Simulation summary

1. orthorhombic Sn₂Se (Cmcm), under 2 GPa: rVV10 lowest optical phonon at the zone centre (negative if imaginary) -26.27 cm⁻¹
2. cubic LiHfCu₄ (F4̄3m): r²SCAN lowest optical phonon at the zone centre (negative if imaginary) 107.2 cm⁻¹